Calculated properties

orthorhombic KPdHfF₇ (space group #52) / r2SCAN shifted to the HSE06 gap / onset of direct absorption at 1 per μm 4.10 eV / calculated onset above band gap 0.02 eV / onset of direct absorption at 10 per μm 4.31 eV / direct absorption at 589 nm 0.00 per μm / efficiency of an ideal solar cell 0.5 μm thick by direct absorption 0.0 %
orthorhombic CuZn₃ (space group #63) / r2SCAN / mean Bader charge (Cu) -0.17 e / mean Bader charge (Zn) 0.06 e
orthorhombic MnAl₂Te₄ (space group #62) / r2SCAN+rVV10 / volume 29.1 Å³ per atom
Rb4N2Br3 (space group C2/c) / r2SCAN+rVV10 / calculated least direct gap 0.87 eV